Simulation summary

We ran DFT-r2SCAN on YScIr (Pnma) and found that its density of states at the Fermi energy is 0.77 per eV per atom.
When Cs4Rb3NaH8 (R-3m) is calculated with r²SCAN+rVV10 shifted to the HSE06 gap, the optical absorption edge at 1 μm⁻¹ (direct transitions only) is 3.19 eV, the computed energy difference ΔE (absorption onset minus band gap) is 0.29 eV, the optical absorption edge at 10 μm⁻¹ (direct transitions only) is 3.91 eV, the absorption coefficient at 589 nm from direct transitions is 0.00 per μm and the ideal solar cell efficiency for a 0.5 μm thick absorber with direct absorption only is 2.7 %.
We ran r²SCAN+U on Ca3AcTi4O12 (Pm) and found that its free-carrier plasma frequency is 1.90 eV, its root-mean-square Fermi velocity is 3.28 ×10⁵ m/s, its ρ_0λ product is 45.6 ×10⁻¹⁶ Ω m², its lowest plasma frequency ω_p is 1.66 eV, its plasma frequency along the direction where it is highest is 2.03 eV and its ρλ along the most favorable axis is 41.3 ×10⁻¹⁶ Ω m².
When K2(SH)I (P21/m) is calculated with r²SCAN with spin–orbit coupling, the energy separation of the spin-split valence bands is 0.00 meV, the valence-band spin-splitting coefficient α is 0.00 eV Å, the spin-orbit-induced spin splitting in the conduction band is 0.00 meV and the spin-splitting coefficient α_CB is 0.00 eV Å.
We ran DFT-r2SCAN on TaWIr2 (Pmmm) and found that its free-carrier plasma frequency is 7.22 eV, its root-mean-square Fermi velocity is 7.16 ×10⁵ m/s, its ρ_0λ product is 7.21 ×10⁻¹⁶ Ω m², its lowest plasma frequency ω_p is 7.04 eV, its plasma frequency along the direction where it is highest is 7.41 eV and its ρλ along the most favorable axis is 6.51 ×10⁻¹⁶ Ω m².
When Cs3VCl6·4H2O (Immm) is calculated with r²SCAN+U, the m_e* is 20.00 mₑ.
We ran DFT-r2SCAN on YSc (Cm) and found that its highest spin moment in any atom-centred sphere is 0.30 Bohr magnetons.
When SrYCu10 (Pmmm) is calculated with DFT-r2SCAN, the volume is 15.1 Å³ per atom.